Computed values

Task: estimate the r2SCAN+rVV10 result for a free-standing (-111) film of 6 cation layers cut from monoclinic (P21/c) ZrO2 (bare, doped with 2 Al for Zr and 1 O vacancy per 44 Å² cell, dopants in the second cation layer) (remark: not checked against measurements).
Answer: mean change on doping in the bond vectors of cation layer 1, counted from the face near the dopants 0.52 Å, mean change on doping in the bond vectors of cation layer 2, counted from the face near the dopants 0.68 Å, mean change on doping in the bond vectors of cation layer 3, counted from the face near the dopants 0.30 Å, mean change on doping in the bond vectors of cation layer 4, counted from the face near the dopants 0.15 Å, mean change on doping in the bond vectors of cation layer 5, counted from the face near the dopants 0.08 Å and mean change on doping in the bond vectors of cation layer 6, counted from the face near the dopants 0.06 Å

Q: What does rev-vdW-DF2//r2SCAN+rVV10 give for the WCl₅/β-Si₃N₄(0001) adsorption system, bare surface (molecularly adsorbed at 0.67 per nm²) (remark: not checked against measurements; partly dissociated, with a bond stretched by over 18%; the surface is metastable, as it has a lower form)?
A: The E_ad (negative values indicate attraction to the surface) is -4.65 eV.

Task: estimate the DD-PBE0 on HSE06 geometries result for an oxygen vacancy complexed with zinc incorporated on the aluminum sublattice in sapphire (aluminium oxide) (charge +2, spin 1/2, about C1 symmetry, nucleus: O with 4 Al at 1.87 to 1.96 Å, 3.77 Å from the atom with the most spin).
Answer: isotropic ¹⁷O HFCC -3.92 MHz, anisotropic part b of the ¹⁷O hyperfine interaction (A∥ = a_iso + 2b) -3.82 MHz, nuclear quadrupole coupling constant of ¹⁷O 2.42 MHz and spin-up minus spin-down electron count in the atom's Voronoi cell 0.021 electrons

Q: What does PBEsol give for Pd6/MoS₂ monolayer, freestanding, with 1 in 16 top S atoms vacant (most stable cluster geometry obtained, surface reaction not included) (remark: the same calculation in r2SCAN+rVV10 missed its lab check; each separated part has a vacancy of its own)?
A: The binding energy per atom relative to isolated adatoms (positive = bound) is -1.11 eV, the reaction energy for cluster(N) → cluster(N−1) + isolated adatom, all adsorbed is -0.86 eV, the reaction energy for dissociation into adsorbed fragments of 4 and 2 atoms is -0.43 eV and the reaction energy for dissociation into adsorbed fragments of 3 and 3 atoms is -0.17 eV.

Task: estimate the RPBE//r2SCAN+rVV10 result for the ligand transfer F* + Hacac → acac* + HF, which hands acac to the added Hf atom (originally bonded to 6 F) on HfF4(100) with one added HfF4 unit (1.52 nm² cell) (remark: r2SCAN+rVV10 missed its lab check on barriers; a higher saddle may lie on the way; a lower path may exist).
Answer: E_act relative to an intermediate state 0.89 eV, transition state energy with respect to the separated reactants 0.81 eV and reverse reaction barrier with an intermediate as the initial state 1.41 eV

Q: What does r²SCAN give for germanium incorporated on the selenium sublattice in ordered Mg₀.₂₅Zn₀.₇₅Se [P4̄3m] (ordered alloy) (remark: the spin is unsure)?
A: The unpaired-electron count n_unp at a net charge of +1 is 1, the unpaired-electron count n_unp at a net charge of -1 is 1 and the unpaired-electron count n_unp at a net charge of -2 is 0.0.

Task: estimate the TASK on r2SCAN geometries result for O-doped cubic BN (F-43m) with 3.12% of the N sites substituted (2.7×10²¹ cm⁻³) (neutral dopants in a periodic supercell, undoped r2SCAN lattice parameters, without SOC) (remark: not checked against measurements).
Answer: Bloch spectral weight of the unfolded band at the Fermi level E_F 61 %, O character of the band at the Fermi surface 7.5 % and replaced-atom character of the undoped band at the Fermi surface 1.2 %

Q: What does r2SCAN+rVV10 give for a free-standing wurtzite (P6_3mc) AlN(0001) slab with 7 cation layers (2×2 slab, 3 OH⁻ on the positive face and 3 H⁺ on the negative face, 1 Sc on the Al sublattice per 33 Å² cell, in the outermost cation layer next to the OH⁻-covered face) (remark: not checked against measurements; includes a lasting rearrangement of the host)?
A: The mean bond-vector displacement upon doping in cation plane 7, counted from the positive polarization face is 0.00 Å.

Q: What does optB86b-vdW on r2SCAN geometries give for the tin interstitial in niobium(IV) carbide [Fm3̄m] (remark: not checked against measurements; it pushes an atom of C off its site)?
A: The Sn defect formation energy (reference: elemental bulk Sn) is 11.18 eV.

Q: What does r²SCAN give for interstitial O in amorphous In-Zn-O with an In/Zn atomic ratio of 5/1 (at a site where it rests at charge 0 as a peroxide ion, with O bonded to In at 2.31 Å, In at 2.36 Å, In at 2.42 Å, and O bonded to Zn at 2.06 Å, In at 2.20 Å, In at 2.39 Å) (remark: a learned potential made the glass; not checked against measurements, and a related check on crystals missed; a single hole may be bound too weakly; one site in one model; a lower form of another sort isn't counted)?
A: The E_CBM - E(0/-) is -0.07 eV and the E_CBM - E(-/2-) is 0.50 eV.

Q: What does r2SCAN with half a core hole give for an O atom (neighbours Ga at 1.88 Å (which has 5 O), Ga at 2.01 Å (6 O), In at 2.17 Å (6 O), In at 2.34 Å (6 O); 2.69 Å from the defect) at an O vacancy (charge +2; the missing O was bonded to 1 In and 2 Ga; nearest metals Ga at 2.1 Å, In at 2.1 Å, Ga at 2.2 Å, Ga at 2.6 Å and Ga at 3.4 Å) in non-crystalline In-Ga oxide of metal composition In:Ga = 1:2 (spectrum broadened by 1 eV, photon energies calibrated using the experimental ZnO peak) (remark: not checked against measurements; a learned potential made the glass)?
A: The O K-edge XANES peak height (absolute cross section, peak 1 of 3) is 1.13 Mb, the absolute height of the 2nd of 3 peaks in the oxygen K-edge absorption spectrum is 0.80 Mb and the O K-edge NEXAFS cross section at the 3rd of 3 maxima is 0.77 Mb.

Task: estimate the LAK on r2SCAN geometries result for an O atom (bonded to 2 In and 1 Ga; 3.70 Å from the defect) at an O vacancy with one H 2.5 Å away (charge -1; as H on metal; the missing O was bonded to 2 Ga and 1 Zn; the metals nearest to the vacant site are Ga at 1.4 Å, Zn at 1.6 Å, Ga at 2.9 Å, Ga at 3.4 Å and Zn at 3.4 Å) in a-In–Ga–Zn–O with cation ratio In:Ga:Zn = 2:3:1 (remark: such values missed their lab check; a learned potential made the glass; metals trap two of the electrons, and in HSE06 such forms are almost never as stable as charge +1).
Answer: NQCC C_Q for ¹⁷O 4.78 MHz

Task: estimate the r2SCAN+rVV10 result for one Ta atom on defective free-standing monolayer 1H-MoS₂ (a single V_S in the upper face) under 4% biaxial tension (relaxed adsorption geometry, approach from above).
Answer: Q_B(Ta) 1.13 e, Ta magnetic moment (Hirshfeld) 0.02 μ_B, total spin moment of the cell 1 μ_B, d_min(Ta–Mo) 2.52 Å and d_min(Ta–S) 2.54 Å

Q: What does transition-state theory with Eckart tunneling on ωB97M-V//ωB97X-D3(BJ) give for the gas-phase ligand exchange Sn(CH3)4 + AlCl3 → Sn(CH3)3Cl + Al(CH3)Cl2 (remark: not checked against measurements; overstated, as the saddle lies below the reactants)?
A: The log10 of the high-pressure-limit rate constant (cm³ molecule⁻¹ s⁻¹) at 100 °C is -15.6, the log10 of the high-pressure-limit rate constant (cm³ molecule⁻¹ s⁻¹) at 200 °C is -15.4, the log10 of the high-pressure-limit rate constant (cm³ molecule⁻¹ s⁻¹) at 300 °C is -15.2 and the log10 of the high-pressure-limit rate constant (cm³ molecule⁻¹ s⁻¹) at 400 °C is -15.1.

Q: What does PBEsol on r2SCAN+rVV10 geometries give for (111)-oriented polar orthorhombic Hf₀.₅Zr₀.₅O₂ (space group Pca2_1) between short-circuited (0001)-oriented ruthenium electrodes (6 cation planes thick, ordered alloy, hcp Ru strained to fit the film, abrupt single-domain model, polarization counted from cubic fluorite, with Hf in place of all the outermost cations at its top interface) (remark: not checked against measurements; such voltages were far off in lab checks, mostly with the wrong sign)?
A: The built-in voltage V_bi (top minus bottom electron barrier, D = 0) is -0.08 V.

Task: estimate the binary-encounter-Bethe (BEB) theory on G0W0 levels//ωB97X-D3(BJ) result for gaseous Cr(CO)4 (name: tetracarbonylchromium) (remark: not checked against measurements).
Answer: total EI cross section (50 eV) 14.7 Å², total EI cross section (70 eV) 16.4 Å², total EI cross section (100 eV) 16.8 Å², total EI cross section (200 eV) 14.4 Å², total EI cross section (500 eV) 9.11 Å² and total EI cross section (1000 eV) 5.69 Å²